Calculated properties

Formula & Space group & Functional & Volume [Å³ per atom] \\
\hline
Ta3VO10 & Amm2 & GGA-PBEsol & 16.3 \\